First-principles data

CaBiFeO4 in Pca21 was studied in r²SCAN+U, where its ΔE$_{f}$ equals -2.02 eV/atom.
Within r²SCAN+rVV10, Mg$_{2}$BO$_{4}$H in Pnma is found to have a ΔE$_{f}$ of -2.56 eV/atom.
Within r²SCAN+rVV10, Cu$_{5}$BO$_{3}$Se in P1 is found to have a ΔE$_{f}$ of -0.85 eV/atom.
TiAl$_{2}$InO$_{6}$ in R32 was studied in r²SCAN+U, where its ΔE$_{f}$ equals -2.96 eV/atom.
Bi$_{2}$InCdNa in P2/m was studied in r²SCAN+rVV10, where its ΔE$_{f}$ equals -0.19 eV/atom.
Re$_{3}$Si in R$\bar{3}$c was studied in r2SCAN meta-GGA, where its ΔE$_{f}$ equals 0.10 eV/atom. Experimentally, Re3Si (phase not stated) has a formation enthalpy of -12.6 kcal/mol, or -0.137 eV/atom (298 K).
WFeCl$_{5}$ in Ama2 was studied in r²SCAN+U+rVV10, where its ΔE$_{f}$ equals -1.05 eV/atom.
Within r²SCAN+rVV10, MoVScO$_{7}$ in P2$_{1}$/c is found to have a ΔE$_{f}$ of -2.72 eV/atom.